Formula  Space group  Case  Theory  Remark  Result
Co2AsTe2  -  Sn_{As} center in a sheet, 1/7 substitution  DFT-r2SCAN  -  cell length a 3.638 angstrom; out-of-plane distance between the outermost atoms 5.394 angstrom; ⟨d⟩ from the doped site to its 6 NNs 2.567 angstrom; per-atom area change ΔA/A0 1.136 %
tetragonal intermetallic TiNbPdZn  P4mm, no. 99  -  PET-OMAD-S (machine-learned potential)  -  GH 45.14 GPa; VRH-averaged elastic modulus E 123.2 GPa; C11 217.8 GPa; C12 98.30 GPa; C13 132.1 GPa; C33 201.6 GPa
tantalum nickel phosphide (TaNi2P2)  -  thin film exposing the (11-20) face, ~15 Å thick, indexed on the ordered crystal's axes, outermost Ni replaced by Co  vdW-DF-C09  -  WF 4.7 eV
rhombohedral GeSb2Te4  R3m, no. 160  Co_{Ge} center, 1/4 substitution  optB88-vdW  doubtful: the moment doesn't fit the electron count, so bands are partly filled on this k-mesh  computed highest occupied to lowest unoccupied eigenvalue gap 0.000 eV
TlSe-type KInS2  -  -  DFT-PBEsol  without LO-TO splitting  highest-frequency Γ mode without LO–TO splitting 334 1/cm
monoclinic intermetallic Fe2Pd2Ni5  C2/m, no. 12  -  DFT-r2SCAN  -  vL (polycrystal) 5.632 km s⁻¹; speed of sound (shear waves, polycrystal) 2.880 km s⁻¹; θD from elastic constants 420.5 K
Bi2Sb4S2Te7  P3m1  neutral Sb-on-S antisite (6-fold site), 45-atom cell, from the pure elements  TM  doubtful: it includes the strain energy of another functional's geometry  E_f 1.6 eV
tetragonal intermetallic Y3ScAg2  P4/mmm, no. 123  (110) surface, d_slab = 7.5 Å  HSE03  -  WF 3.1 eV